Ag_Cu at the θ-CuAl2(001) (Al-terminated)/bilayer-graphene coincidence interface, one solute atom per 1.08 nm², matched at 3:20 surface cells, rotated by 15°, graphene strained by 3.5% and -0.4%
functional: RPBE+D4
remark: not checked against measurements; an idealized interface, with no sites tried inside the graphene; its dispersion energy is unsure; its electronic state is unsure
lowest segregation energy, referenced to a substitutional site in bulk CuAl2 (negative values favour segregation): -0.49 eV

free-standing (100)-oriented anatase TiO2 film (I41/amd, 8 cation layers thick), 2×1 cell, with 3 × (O added as a peroxide) on each face per 72 Å² cell
functional: r2SCAN+rVV10
remark: not checked against measurements; these methods wrongly put other TiO2 phases below rutile
energy relative to bulk rutile (P42/mnm) and isolated O2 at 0 K: 389.3 meV per cation
energy of the bulk counterpart above bulk rutile (P42/mnm): -4.3 meV per cation